{"formula": "cubic HfC", "sg": "Fm-3m, cubic", "case": "vacancy-assisted Ru migration, on Hf's site, paired with a vacancy of Hf", "xc": "PBEsol on r2SCAN geometries", "remark": "not checked against measurements", "solute-vacancy binding energy (positive if they attract) [eV]": 1.19}
{"formula": "WSi2", "sg": "I4/mmm", "case": "Ge migration by the vacancy mechanism, on Si's site, paired with a vacancy of Si", "xc": "r2SCAN meta-GGA", "remark": "not checked against measurements; may not be converged with the cell's size", "solute-vacancy binding energy (positive if they attract) [eV]": 0.22}
{"formula": "trigonal Ni2Al3", "sg": "P-3m1, trigonal", "case": "vacancy-assisted Fe migration, on Ni's site, paired with a vacancy of Ni", "xc": "optB86b-vdW on r2SCAN geometries", "remark": "not checked against measurements", "solute-vacancy binding energy (positive if they attract) [eV]": 0.11}
{"formula": "hexagonal Pd2Si", "sg": "P-62m, hexagonal", "case": "vacancy-assisted Ta migration, on Pd's site, paired with a vacancy of Pd", "xc": "RPBE on r2SCAN geometries", "remark": "not checked against measurements", "solute-vacancy binding energy (positive if they attract) [eV]": 0.07}
{"formula": "hexagonal TiB2", "sg": "P6/mmm, hexagonal", "case": "vacancy-assisted Ga migration, on Ti's site, paired with a vacancy of Ti", "xc": "r2SCAN meta-GGA", "remark": "not checked against measurements; may not be converged with the cell's size", "solute-vacancy binding energy (positive if they attract) [eV]": 0.19}
{"formula": "RuAl", "sg": "Pm-3m", "case": "Ir migration by the vacancy mechanism, on Al's site, paired with a vacancy of Al", "xc": "r2SCAN meta-GGA", "remark": "not checked against measurements; the vacancy wasn't relaxed in its final electronic state; in the lowest pair an atom of Ru has filled the Al vacancy and left its own site empty", "solute-vacancy binding energy (positive if they attract) [eV]": 0.79}
{"formula": "hexagonal NbSi2", "sg": "P6222, hexagonal", "case": "vacancy-assisted Y migration, on Nb's site, paired with a vacancy of Nb", "xc": "r2SCAN meta-GGA", "remark": "not checked against measurements", "solute-vacancy binding energy (positive if they attract) [eV]": 0.27}
{"formula": "hexagonal Ti3SiC2", "sg": "P63/mmc, hexagonal", "case": "vacancy-assisted Fe migration, on Si's site, paired with a vacancy of Si", "xc": "optB86b-vdW on r2SCAN geometries", "remark": "not checked against measurements", "solute-vacancy binding energy (positive if they attract) [eV]": -0.01}